First-principles data

Task: estimate the hybrid DFT (HSE06) result for Ag4As3K4PRb4 (Cm, #8).
Answer: mixing energy relative to RbKAgP and RbKAgAs in the P21/m structure 0.609 meV per atom